First-principles data

| Crystal | Symmetry | Method | Remark | Result |
|---|---|---|---|---|
| Ca3Mg2Cu4 | C2/m | DFT-r2SCAN | - | shortest Cu–Cu distance 2.49 Å; shortest Mg–Cu distance 2.59 Å; shortest Ca–Cu distance 2.96 Å |
| NiPtGe₂ (nickel platinum germanide) | Pmn2₁ | DFT-r2SCAN | - | reflectance (λ = 450 nm) 50 %; reflectance (λ = 550 nm) 53 %; reflectance (λ = 633 nm) 54 %; reflectance (λ = 650 nm) 55 % |
| Ag6Ga5Al | C2/m | DFT-r2SCAN | - | imaginary part of the dielectric constant due to interband transitions at 3 eV 7.9; imaginary part of the dielectric constant due to interband transitions at 5 eV 4.7 |
| Na₃FeIn₂O₆ (sodium iron indium oxide) | C2/m | r2SCAN+U | - | valence-band separation Ev1 − Ev2 within the VBM spin channel 0.01 eV |
| In₂Zr₄CO | P-3m1 | DFT-r2SCAN | metallic, and in good metals electrons carry most of the heat | PBEsol Wiedemann-Franz electronic thermal conductivity κel at 300 K 12 W/m-K; Pugh ratio (K/G) 1.89; compressional wave velocity 5.57 km/s; transverse elastic wave velocity vt 3.10 km/s; average speed of sound 3.45 km/s; θ_Debye 393 K; minimum lattice thermal conductivity 0.96 W/m-K |
| Rb₃Ce₃HfS₈ (rubidium cerium hafnium sulfide) | R-3m | r2SCAN+rVV10 shifted to the HSE06 gap | - | threshold energy for direct absorption of 10 per micrometer 5.13 eV; α at 589 nm (direct transitions only) 0.00 per μm |
| CaSn4Se6 | P1 | r2SCAN+rVV10 | - | computed Eg (direct) 0.97 eV; computed Eg (with SOC) 0.51 eV |
| MoNi3Pt4 | I4/mmm | DFT-r2SCAN | - | logarithmic volume derivative of the magnetic moment 2.46; bulk modulus −V(∂P/∂V) 246 GPa |